| Compound | System | Theory | Remark | Initial-state energy relative to the isolated neutral passivated site and gas-phase H2S [eV] | TS energy vs. isolated neutral passivated site + H2S(g) [eV] |
|---|---|---|---|---|---|
| Si dangling bond back-bonded to three O atoms near the interface of SiO2 on the polar (0001) and (000-1) faces of 4H-SiC | 4.6 Å into the amorphous SiO2 from interface 1, the Si face, (0001), of 4H-SiC against SiO2, total charge 0, reaction: Si-H + H2S → Si-SH + H2 | RPBE | one path at one site in one model; an end point may not be fully relaxed; not checked against measurements | 1.15 | 2.83 |